Calculated properties

1. MgCdScN [P2/c], 2 + 2 superlattice: DFT (r2SCAN) enthalpy of formation -0.05 eV atom⁻¹